Simulation summary

Compound  System  Method  Remark  E_B(Zn 2p) − ⟨E_B(Zn 2p, defect-free film)⟩ [eV]
InGaZnO₄ in a low-density amorphous state at 4.75 g/cm³  Zn atom (neighbours O at 1.89, 1.93 and 2.01 Å; H at 1.72 Å; nearest metal Ga at 2.90 Å; 1.72 Å from the defect) at interstitial H (charge -1; as H on metal; nearest metals Zn at 1.7 Å, In at 2.2 Å, In at 2.2 Å, Ga at 2.9 Å and In at 3.3 Å)  LAK ΔSCF on r²SCAN geometries  not checked against measurements; a learned potential made the glass; usually not the lowest form at this charge; includes a lasting rearrangement of the glass; without the cell's charged background, about 0.2 eV higher per unit of positive charge  -0.62